r²SCAN run on Tc2ThO6 in P-31m, no. 162 finished: formation energy from the elements = -2.45 eV atom⁻¹
PBE run on RbEu2O4B in C2/c, no. 15 finished: formation energy from the elements = -2.42 eV atom⁻¹
optB86b-vdW run on WO3 in R3c, no. 161 finished: formation energy from the elements = -2.27 eV atom⁻¹ [expt.: WO3 (P21/c): formation enthalpy = -201.45 kcal/mol (298 K, yellow form)]
r²SCAN run on PtBa2 in P-3m1, no. 164 finished: formation energy from the elements = -0.72 eV atom⁻¹
r²SCAN run on Fe5N4 in R3m, no. 160 finished: formation energy from the elements = 0.06 eV atom⁻¹
r2SCAN+rVV10 run on NbRb2Cl6 in I4/mmm, no. 139 finished: formation energy from the elements = -2.01 eV atom⁻¹ [expt.: NbRb2Cl6 (Fm-3m): formation enthalpy = -1619 kJ/mol]
r²SCAN run on Fe2RbO4 in I-4, no. 82 finished: formation energy from the elements = -1.59 eV atom⁻¹
PBE run on KBrF2 in R-3m, no. 166 finished: formation energy from the elements = -1.78 eV atom⁻¹
r²SCAN run on Ta4HfC5 in P63/mmc, no. 194 finished: formation energy from the elements = -0.76 eV atom⁻¹
PBE+U run on La2NiO4 in I4/mmm finished: formation energy from the elements = -2.93 eV atom⁻¹
r²SCAN run on Os2VScB2 in P-62m, no. 189 finished: formation energy from the elements = -0.69 eV atom⁻¹
PBE run on BiTi3 in Pm-3n, no. 223 finished: formation energy from the elements = -0.12 eV atom⁻¹
PBE run on ScBiSr2O6 in P21/c, no. 14 finished: formation energy from the elements = -2.42 eV atom⁻¹
r²SCAN run on Nb2WC3 in P63/mcm finished: formation energy from the elements = -0.10 eV atom⁻¹
r2SCAN+D4 run on AsCl3 in P212121, no. 19 finished: formation energy from the elements = -0.89 eV atom⁻¹
PBE run on SrLaRh in Pnma finished: formation energy from the elements = -0.42 eV atom⁻¹